When Zr2Se3S3 [Pm] (at 600 K) is calculated with r²SCAN+rVV10, the wavenumber below which vibrational modes carry 50% of the heat current is 47 cm⁻¹ and the wavenumber below which vibrational modes carry 90% of the heat current is 128 cm⁻¹.